When the reaction Rh(EtCp)(CO)2* → Rh(EtCp)(CO)* + CO* on Rh(111) precovered with 5.7 NH per nm² (1.57 nm² cell) is calculated with rev-vdW-DF2, the Rh-C distance in the transition state (breaking bond) is 2.55 Å, the magnitude of the transition state's imaginary frequency (rigid slab) is 149 cm-1, the net Bader charge on the adsorbate in the transition state is -0.28 e and the zero-point correction to the forward barrier is -0.01 eV.